Calculated properties

With hybrid DFT (HSE06), we obtain for a Ru(Mo) center in CGaMo2 MAX phase (sublattice concentration 1/16) a substitutional energy of 0.64 eV. Calculations on a H(F) center in tetragonal FK3O4Se in I4/mcm, no. 140 (sublattice concentration 1/4) with hybrid DFT (HSE06) yield a substitutional energy of 5.07 eV. Calculations on a Se(Te) center in tetragonal Pd5ScTe in P4/mmm, no. 123 (sublattice concentration 1/4) with DFT (r2SCAN) yield a substitutional energy of 0.17 eV. With AM05, we obtain for a Ti(Ta) center in monoclinic Au4Ta in C2/m, no. 12 (sublattice concentration 1/6) (remark: doubtful: it includes the strain energy of another functional's geometry) a substitutional energy of -1.56 eV. With DFT (PBEsol), we obtain for Cd substituting for Al (next to 10 Al and 2 Si) in Al8Si in I4/mmm (1 in 64) a substitutional energy of 0.61 eV. With DFT (PBEsol), we obtain for an As(Te) center (site 2 of 7) in monoclinic Cd2Hg2Te7Zn3 in Cm, no. 8 (sublattice concentration 1/21) a substitutional energy of 1.03 eV. With hybrid DFT (HSE06), we obtain for a Sc(Hf) center in tetragonal HfNbZn2 in P4/mmm, no. 123 (sublattice concentration 1/8) a substitutional energy of -0.05 eV. With hybrid DFT (HSE06), we obtain for Mo substituting for Nb in NbIr in P4/mmm (1 in 16) a substitutional energy of 0.10 eV.